Simulation summary

TiSi3C4 (P3m1) was studied in r2SCAN, where its lattice constant a equals 3.126 Å, its lattice constant c equals 10.40 Å, its density equals 3.398 g/cm³ and its mean distance to the nearest neighbour equals 1.906 Å. PtCd5 (P-6m2) was studied in LDA (VWN), where its density of states within about 0.2 eV of the Fermi level equals 0.344 states/eV per atom. SnPtS2Se2 (P-3m1) (+2% (0001) biaxial strain, out-of-plane dimension fixed) was studied in r2SCAN+D3(BJ), where its energy relative to the unstrained cell equals 10.17 meV/atom and its mean in-plane stress, positive in tension equals 3.482 GPa. Within LDA, RbCuTe (P-6m2) is found to have a volume of 28.6 Å³ per atom.